{"compound": "CH3CH2OH(ads) → CH3CH2O(ads) + H(ads) on Ru(0001) at a CH2CHCHCH2 precoverage of 2.0 nm⁻²", "system": "1.02 nm² cell", "method": "RPBE//rev-vdW-DF2", "remark": "it binds differently on the clean surface", "transition-state destabilization relative to the clean surface, both energies referenced to the gas (positive = less stable) [eV]": 0.08}